DFT results

PBEsol gives cubic NiSb3 (space group Im-3) (cell and coordinates from the r²SCAN meta-GGA) a ballistic conductance per unit area across the (001) plane of 0.406 ×10¹⁵ S/m², a ballistic conductance per unit area across the (110) plane of 0.439 ×10¹⁵ S/m² and a ballistic conductance per unit area across the (111) plane of 0.450 ×10¹⁵ S/m².

RPBE on r²SCAN geometries gives Au_i migration in tetragonal MoSi2 (space group I4/mmm) (remark: not checked against measurements) an in-plane migration barrier, (001) plane of 1.34 eV and an Em (3D), upper bound of 3.30 eV.

r²SCAN+rVV10//rev-vdW-DF2 predicts that AlH3Cl on Al/Sc-terminated Al3Sc(111) (remark: the same calculation in rev-vdW-DF2 missed its lab check; some starts fell apart, so it may be short-lived) has a formation energy (reference species: Al(s), HCl(g), H2(g)) of -1.92 eV.

TASK on r²SCAN geometries predicts that rhombohedral (R3m) InGaZnO4 in which 4% of the Zn is replaced by Al ([Al] = 4.9×10²⁰ cm⁻³) (layered Ga/Zn ordering, periodically repeated neutral impurities, r2SCAN lattice of the pure host crystal, spin-orbit coupling not included) (remark: not checked against measurements) has an EF − E_CBM of the pure host at equal electron concentration with a homogeneous compensating background charge of 0.718 eV.

scalar-relativistic r²SCAN gives an isolated neutral S–Re atom pair (best candidate found for the electronic ground state) a HOMO energy at 1.2 Å of -4.60 eV, a HOMO energy at 1.3 Å of -4.67 eV, a HOMO energy at 1.4 Å of -4.31 eV, a HOMO energy at 1.5 Å of -4.16 eV, a HOMO energy at 1.6 Å of -4.14 eV and a HOMO energy at 1.8 Å of -4.66 eV.

r²SCAN+rVV10 predicts that the reaction O-H* + Ru(EtCp)2 → O-Ru(EtCp)* + EtCpH (Ru(EtCp)2 = bis(ethylcyclopentadienyl)ruthenium) at a full inhibitor layer of bis(dimethylamino)dimethylsilane (bound by SiMe2(NMe2)2 + H* → SiC4H12N* + C2H7N; 2.1 per nm²) on amorphous SiO2 with 4.1 OH/nm² (1.45 nm² supercell) (remark: one patch of a glass that a learned potential made; the slab has a lower form) has a reacting H–C bond distance at the saddle point of 1.34 Å, a reacting Ru–O bond distance at the saddle point of 2.24 Å, a reacting O–H bond distance at the saddle point of 1.34 Å, a shortest of 5 reacting Ru–C distances in the TS geometry of 2.17 Å and a TS Ru–C distance (reacting, longest of 5) of 3.16 Å.

r²SCAN+rVV10 gives the reaction H* + H* → H2(g) (recombinative desorption) at the two atoms of one dimer (Si-H and Ge-H) on H-covered Si(001)-2×1 (2.36 nm² cell) (remark: other bonds change too; the surface rearranged as it relaxed) a ZPVE correction to the activation barrier of -0.09 eV and a zero-point vibrational contribution to the energy of reaction to the separated products of -0.15 eV.

rev-vdW-DF2 predicts that the reaction cyclo[CH2CH2CH2CH2CH2CH2]* → cyclo[CH2CH2CH2CH2CH2CH]* + H* on Rh(211) (remark: not checked against measurements) has a ΔE of reaction with adsorbates at infinite separation of -0.18 eV.

transition-state theory on ωB97M-V//r²SCAN+rVV10 predicts that the reaction C4H11O3Si* + H* → C4H10 + H2O3Si* at a full inhibitor layer of butyltrihydroxysilane (bound by Si(nBu)(OH)3 + NH2* → SiC4H11O3* + NH3; 3.4 per nm²) on a-Si3N4 surface bearing 4.3 NH2 groups and 4.3 NH groups per nm² (1.16 nm² supercell) (remark: r2SCAN+rVV10 missed its lab check on layers' densities and losses; its edge-sharing tetrahedra may be unusually reactive; one patch of a glass that a learned potential made; the slab has a lower form) has a lg(r_net / s⁻¹) per site, competing pathways excluded, T = 150 °C of -24.6, a lg(r_net / s⁻¹) per site, competing pathways excluded, T = 250 °C of -17.5, a lg(r_net / s⁻¹) per site, competing pathways excluded, T = 350 °C of -12.7 and a lg(r_net / s⁻¹) per site, competing pathways excluded, T = 450 °C of -9.3.

r²SCAN with semicore states predicts that an O atom (bonded to 3 In and 1 Zn at 2.09 to 2.29 Å) in amorphous InGaZnO_x (In/Ga/Zn molar ratio 3/1/2) (pristine, quenched model 7) (remark: such values missed their lab check; a learned potential made the glass; the sign means little, as η is near 1) has a ¹⁷O quadrupolar coupling constant C_Q of -2.21 MHz.

transition-state theory on CCSD(T)//PBE0-D3(BJ) gives the gas-phase reaction SiF3(O2CH) → SiHF3 + CO2 (remark: not checked against measurements) a log10(k∞/s⁻¹) at 200 °C of -14.3, a log10(k∞/s⁻¹) at 300 °C of -9.6 and a log10(k∞/s⁻¹) at 400 °C of -6.2.

RPBE on rescaled rev-vdW-DF2 geometries predicts that substitutional Mn at a site 1.2 Å below the Cu(110) surface (remark: the same calculation in rev-vdW-DF2 missed its lab check on pure metals) has a substitutional formation energy referenced to a free Mn atom and solid Cu of -2.95 eV and an energy of segregation from the corresponding site 3.7 Å deep to this site (negative if favorable) of -0.04 eV.

ωB97M-V//ωB97X-D3(BJ) gives the gas-phase dissociative ionization e⁻ + SnCl2(OtBu) → SnCl(OtBu)⁺ + Cl + 2 e⁻ (remark: not checked against measurements) a minimum energy thermochemically required for the reaction at 0 K of 10.80 eV.

RPBE ΔSCF on r²SCAN+rVV10 geometries predicts that an F atom (bonded to B; one of 2 alike) of intact adsorbed BF3 on Ru(0001)-(2×2) with 0.25 ML of O in hcp sites (adsorption density 0.99 nm⁻²) (remark: its lab check passed, but had no case like this) has a F 1s core-level binding energy relative to EF (calibrated against one experimental peak) of 685.26 eV.

r2SCAN gives a Ga atom (bonded to 4 O; 3.55 Å from the defect) at an O vacancy holding one H (charge -1; as H on metal; the missing O was bonded to 1 In, 1 Ga and 2 Zn; nearest metals Ga at 1.9 Å, Zn at 2.0 Å, Zn at 2.3 Å, In at 2.9 Å and Zn at 3.5 Å) in amorphous In-Ga-Zn oxide (In:Ga:Zn = 1:3:6) (remark: not checked against measurements; a learned potential made the glass; it may ionize in a larger cell; metals trap two of the electrons, and in HSE06 such forms are almost never as stable as charge +1; without the cell's charged background, about 0.2 eV higher per unit of positive charge; with the core hole its sign may differ) an initial-state contribution to the Ga 1s binding energy shift from the average over Ga atoms in the defect-free film of 0.35 eV and an initial-state Ga 1s core-level binding energy shift relative to the same atom in the defect-free structure of 0.08 eV.

r2SCAN predicts that In-doped wurtzite GaN with In on 33.3% of cation sites ((0001)-oriented film at -3% biaxial strain, single Ga32In16N48 special quasirandom structure, monodomain) (remark: not checked against measurements) has a second-order elastic constant C11 of 339 GPa, a second-order elastic constant C12 of 161 GPa, a second-order elastic constant C13 of 110 GPa, a second-order elastic constant C33 of 384 GPa and a second-order elastic constant C44 of 70 GPa.

TASK gives W_Ga-H complex near the a-HfO2/a-InGa3Zn2O8 interface (within non-crystalline InGa3Zn2O8, 5.8 Å from interface no. 1) (remark: one site in one model; the glass itself may hold the carrier; includes a wider rearrangement of the stack; the same calculation in HSE06 missed its lab check) an E(+4/+3) − EV, with EV of amorphous InGa3Zn2O8 of 2.19 eV.

PBEsol gives hexagonal Y3Ni7B2 (space group P6_3/mmc) (cell and coordinates from the r²SCAN meta-GGA) a mean Fermi velocity vF of 2.65 ×10⁵ m/s.

rev-vdW-DF2 predicts that the reaction Ir(MeCp)* + H* → Ir* + MeCpH* on Ir(111) (MeCpH: 1-methylcyclopentadiene) (remark: the saddle is only one stage's, and another may be higher; a much lower path may exist; DFT didn't follow the whole path) has a transition-state Ir–C bond length for the bond being broken of 2.09 Å, a C-H separation at the saddle point for the nascent bond of 1.49 Å, a ν_imag of the transition state (magnitude, slab frozen) of 686 cm⁻¹, a net charge on the adsorbate at the saddle point (Bader partitioning) of 0.05 e and a zero-point energy contribution to the forward activation barrier of -0.07 eV.

r²SCAN + spin-orbit coupling + Boltzmann transport with a constant mean free path gives TiPt8 (space group I4/mmm) (r2SCAN structure) (remark: the same calculation in r2SCAN missed its lab check; the mean Hall coefficient's sign depends on the scattering that is assumed) a weak-field ordinary Hall coefficient at 295 K with the magnetic field along the a axis of 0.046 ×10⁻¹⁰ m³/C, a normal Hall coefficient at 295 K in a weak magnetic field parallel to c (negative for n-type conduction) of -0.495 ×10⁻¹⁰ m³/C and a direction-averaged initial slope dρ_H/dB of the ordinary Hall resistivity at 295 K (negative if electron-like) of -0.134 ×10⁻¹⁰ m³/C.

r²SCAN+rVV10 predicts that the etch step Br2(g) → Br (on its neighbour Si) + Br (on the site's own Si), with the surface's Si-Si parted (the first reaction of Br2 near the Si-Si back bond of (*Si)2(*SiH)SiH) on Si(100)-(2×1), with one H on each dimer atom (1.18 nm² cell) has a ΔE_ZPE for the barrier measured from the adsorbed state of 0.01 eV, a ZPE(TS) − ZPE(separated reactants) of 0.00 eV, a zero-point correction to the adsorption energy before reaction of 0 eV and a ZPVE correction to ΔE_rxn (product relative to separated reactants) of 0.04 eV.

scalar-relativistic CCSD(T) gives an isolated neutral As–Ru atom pair (head-on impact, CM-frame energies, lowest electronic state obtained) (remark: not checked against measurements) a classical turning point at 1 eV of 1.731 Å, a classical turning point at 3 eV of 1.669 Å, a classical turning point at 10 eV of 1.533 Å, a classical turning point at 30 eV of 1.345 Å, a classical turning point at 100 eV of 1.104 Å and a classical turning point at 300 eV of 0.866 Å.

r²SCAN + a Boltzmann size-effect model gives rutile-type IrO2 (J ∥ [100] on (001), single crystal, Fuchs-Sondheimer-type diffuse surfaces with p = 0) (remark: not checked against measurements; its bulk resistivity comes from a calculation that missed its lab check) a 295 K resistivity of a square nanowire, 5 nm × 5 nm cross-section of 25.9 μΩ cm, a 295 K resistivity of a square nanowire, 10 nm × 10 nm cross-section of 16.8 μΩ cm and a 295 K resistivity of a square nanowire, 20 nm × 20 nm cross-section of 11.9 μΩ cm.

HSE06 on r²SCAN+rVV10 geometries gives polar orthorhombic (Pca2_1) Hf0.5Zr0.5O2, Gd on 6.25% of cation sites, Ti on 3.12% of cation sites, compensating O vacancies on 1.56% of O sites (zero external stress, single Zr15Hf14Gd2TiO63 SQS cell, lowest-lying free (unconstrained) switching path found, 32-f.u. cell) (remark: not checked against measurements) a transition-state energy for polarization switching, relative to the initial polar state of 22.8 meV per formula unit.

r²SCAN with semicore states gives a Ga atom (bonded to 4 O at 1.79 to 1.96 Å) in a-InGaZnO4 (pristine, quenched model 4) (remark: such values missed their lab check; a learned potential made the glass) a C_Q(⁷¹Ga) of 28.1 MHz.

DD-PBE0 on r²SCAN+rVV10 geometries gives rutile TiO2 ((101) film at -3% biaxial strain, space group P21/c) (remark: not checked against measurements) a computed energy gap of 3.0 eV.

HSE06 predicts that a complex of Si-site Mg and an interstitial H atom in 4H-SiC (4H polytype, charge +1, spin 1, on the quasi-cubic site of Si, about Cs symmetry, nucleus: C with 3 Si at 1.85 to 1.86 Å and 1 Mg at 2.16 Å, 3.39 Å from the atom with the most spin) has an A_iso(¹³C) of 20.0 MHz, an axial component b of the carbon-13 hyperfine tensor (A∥ = a + 2b) of 17.1 MHz, a Voronoi atomic spin population ρ of 0.364 electrons, a local s-channel spin population (PAW-sphere projection) of 0.012 electrons and a p-orbital spin population in the atom's PAW sphere of 0.198 electrons.

HSE06 on r²SCAN+rVV10 geometries predicts that a self-standing CeO2(110) film of 8 cationic layers derived from the bulk Fm-3m fluorite structure (εxx = εyy = -2%, clean slab) (remark: this method missed its lab check; the k-mesh can miss a band edge) has an IE from the bulk valence band edge (two-face mean) of 6.01 eV.

rev-vdW-DF2 predicts that NiCp2 adsorbed on Ni/Si-terminated NiSi(010) (axes b < a < c) (remark: this method missed its lab check) has a binding energy to the surface (negative if bound) of -2.11 eV and a formation energy (reference species: Ni(s), CH4(g), H2(g)) of 10.80 eV.

PBEsol + a Boltzmann size-effect model gives rock-salt YS (monocrystalline, zero surface specularity, mean over crystallographic orientations) (remark: not checked against measurements; its bulk resistivity comes from a calculation that missed its lab check) a 295 K resistivity of a square nanowire, 5 nm × 5 nm cross-section of 37.6 μΩ cm, a 295 K resistivity of a square nanowire, 10 nm × 10 nm cross-section of 27.5 μΩ cm, a 295 K resistivity of a square nanowire, 20 nm × 20 nm cross-section of 22.6 μΩ cm and a 295 K resistivity of a square nanowire, 50 nm × 50 nm cross-section of 20.0 μΩ cm.

ωB97M(2)//PBE0-D3(BJ) predicts that the gas-phase reaction GaH3(NH2Me) → GaH3 + MeNH2 (remark: this method missed its lab check) has a bond dissociation energy at 298 K (as an enthalpy) of 99.6 kJ/mol.

r2SCAN predicts that an In atom (bonded to 5 O; 2.45 Å from the defect) at interstitial H (charge -1; as a hydroxyl; nearest metals In at 2.4 Å, In at 2.5 Å, In at 2.6 Å, Ga at 2.9 Å and In at 2.9 Å) in In-Ga-O in the amorphous phase (In:Ga at. ratio 3:1) (remark: such values missed their lab check, which had only other elements; a learned potential made the glass; it may ionize in a larger cell; metals trap two of the electrons, and in HSE06 such forms are almost never as stable as charge +1) has a ¹¹⁵In nuclear quadrupole coupling constant (C_Q) of -221 MHz and an EFG asymmetry parameter η of 0.84.